| crystal | space group | case | theory | remark | result |
|---|---|---|---|---|---|
| IGZO | P2/m | O monovacancy neighboring N substituting for O, Ga and Zn ordered in rows, charge 0, spin 1/2, on the O site with 2 Ga and 2 Zn at a mean 1.99 Å and the O site with 2 Ga and 2 Zn at a mean 2.03 Å, about C1 symmetry, nucleus: Zn with 4 O at 1.96 to 2.17 Å, 3.32 Å from the atom with the most spin | hybrid DFT (HSE06) | this charge is never the stable one | quadrupole coupling constant of ⁶⁷Zn 33.8 MHz; η 0.26; Voronoi spin population of the atom 0.146 electrons; s-orbital spin population in the atom's PAW sphere 0.020 electrons; PAW-sphere p spin population of the atom 0.021 electrons; d-orbital spin population in the atom's PAW sphere 0.007 electrons |
| zinc oxide | - | H in an interstitial position neighboring N substituting for O, charge +1, spin 1/2, about Cs symmetry, nucleus: Zn with 3 O at 1.89 to 1.91 Å, 1 H at 2.17 Å and 1 N at 2.30 Å, 2.3 Å from the atom with the most spin | DD-PBE0 on HSE06 geometries | - | quadrupole coupling constant of ⁶⁷Zn 55.4 MHz; Voronoi spin population of the atom 0.038 electrons |